First-principles data

low-density amorphous InGaZnO4 (4.75 g/cm³), Ga atom (bonded to 4 O; 2.32 Å from the defect) at interstitial H (charge -1; as a hydroxyl; nearest metals Zn at 2.3 Å, Ga at 2.3 Å, In at 2.6 Å, In at 2.8 Å and In at 2.8 Å) by DFT-r2SCAN (remark: not checked against measurements; a learned potential made the glass; it may ionize in a larger cell; metals trap two of the electrons, and in HSE06 such forms are almost never as stable as charge +1; includes a lasting rearrangement of the glass; without the cell's charged background, about 0.2 eV higher per unit of positive charge; with the core hole its sign may differ) -> initial-state Ga 1s binding-energy shift (relative to its element's mean in the defect-free film) -0.14 eV, initial-state Ga 1s binding-energy shift (relative to the same atom without the defect) -0.07 eV